Calculated properties

When a Cl-for-Se substitution (Cl_Se) in rhombohedral AcKSeTe (R3m) (on 1 of 7 sublattice sites) is calculated with r²SCAN, the unit-cell parameter a is 4.688 Å, the lattice constant c is 23.75 Å, the average nearest-neighbor distance at the 6-coordinate dopant site is 3.383 Å and the per-atom volume change ΔV/V_0 is -1.034 %. We ran r²SCAN on Sb substituting for Te (site 4 of 4) in Cd3Zn5S4Te4 (P3m1) (1 in 12) and found that its unit-cell parameter a is 4.155 Å, its lattice constant c is 27.92 Å, its average nearest-neighbor distance at the 4-coordinate dopant site is 2.676 Å and its per-atom volume change ΔV/V_0 is -0.344 %. When a two-dimensional crystal of trigonal Hf2S6Ti (P-31m) (2L) is calculated with HSE, the theoretical direct gap E_g,dir is 2.061 eV. When a neutral In-site vacancy (V_In) (site 2 of 2) in tetragonal As3Ga2In4P3 (P-4m2) (supercell of 24 atoms) is calculated with vdW-DF-C09, the theoretical widest band gap in the vicinity of the Fermi level is 0.222 eV and the theoretical energy separation between the highest filled and lowest empty states is 0.000 eV. When a neutral K-site vacancy (V_K) in tetragonal BC4KN4 (I41/a) (vs. pure elements, 40 atoms/cell) is calculated with HSE (remark: doubtful: it includes the strain energy of another functional's geometry), the energy of formation is 8.02 eV. We ran HISS on tetragonal CCaRu (P4/nmm) and found that its cell volume per atom is 19.1 Å^3/atom. When a neutral W-site vacancy (V_W) (site 2 of 2) in hexagonal NbS6Se2W3 (P-6m2) (vs. pure elements, 36 atoms/cell) is calculated with r²SCAN+rVV10, the energy of formation is 5.75 eV. We ran r²SCAN+D3(BJ) on the (110) face of orthorhombic K3NbSe2Te2 (Fmm2) (16.2 Å thick film) and found that its VBM depth below vacuum is 5.37 eV. When the (110) face of tetragonal Li2O (P42/mnm) (12.1 Å thick film) is calculated with LDA, the electron affinity is 1.24 eV. When Ru substituting for Nb in Mg2ScNbO6 (R3) (1 in 4) is calculated with r²SCAN (remark: doubtful), the largest single-site spin moment (m_max) is 1.786 μB. We ran HSE on cubic Al15Fe16Pt (Fm-3m) and found that its mean density of states in a window of roughly ±0.4 eV centred on E_F is 0.274 states/eV per atom, its near-E_F spin polarization is -35.28 % and its largest single-site spin moment (m_max) is 2.127 μB. When hexagonal AlFe3Hf2 (P63/mmc) is calculated with AM05, the mean density of states in a window of roughly ±0.4 eV centred on E_F is 0.691 states/eV per atom, the near-E_F spin polarization is 1.23 % and the largest single-site spin moment (m_max) is 1.405 μB.